DFT results

According to r2SCAN+rVV10, Ta2CSb2 (R-3m, rhombohedral) has a volume of 19.6 A^3/atom.

According to r2SCAN, intermetallic BaPdAuGa2 (P4/nmm, tetragonal) has a volume of 22.1 A^3/atom.

According to r2SCAN, TlBa2PuF8 (thallium barium plutonium fluoride) (I-4m2, tetragonal) has a volume of 18.8 A^3/atom.

At the r2SCAN+rVV10 level, Rb4BiNp3S8 (R-3m) shows a volume of 28.6 A^3/atom.